Computed values

Task: estimate the r2SCAN result for FePtRhV (Pmmm) (+0.5% strain applied along the [001] axis) (remark: doubtful).
Answer: longest Rh–X distance (X = first-shell neighbor) 2.725 Å and mean ε_trans -0.165 %

Task: estimate the PBEsol result for B19 MoRh (Pmma) (-1.2% strain applied along the [010] axis).
Answer: longest Rh–X distance (X = first-shell neighbor) 2.754 Å and mean ε_trans 0.260 %

Task: estimate the r2SCAN result for GeO4Rh (Cmmm) (-1% strain applied along the [010] axis).
Answer: longest Rh–X distance (X = first-shell neighbor) 1.963 Å and mean ε_trans 0.090 %

Task: estimate the r2SCAN result for Rh2Co3Ni (C2/m) (+2% uniaxial strain along [001]).
Answer: longest Rh–X distance (X = first-shell neighbor) 2.693 Å and mean ε_trans -0.648 %

Task: estimate the r2SCAN result for PbRh10Sn (C2/m) (+2% strain applied along the [100] axis).
Answer: longest Rh–X distance (X = first-shell neighbor) 2.827 Å and mean ε_trans -0.701 %